Simulation summary

| Formula | Symmetry | Functional | Atomic volume [Å^3/atom] |
|---|---|---|---|
| Mn2FeIr2CoGa2 | P-4m2 | HSE06 hybrid DFT | 13.8 |